We ran HSE on the IrRh₃ (1 0 0) surface (I4/mmm) (5.7 Å thick) and found that its theoretical band gap is 0.00 eV.